With dielectric-dependent PBE0, we obtain for amorphous Si0.6Ta0.4O1.6N0.4 on monolayer WS2 (remark: a learned potential made the glass; this method failed its lab check) a calculated energy gap of the insulator of 5.468 eV.